Simulation summary

Calculations on the ZnCuTi4 (110) surface (P4/mmm) (8.2 Å film) with r²SCAN yield a work function Φ of 4.17 eV.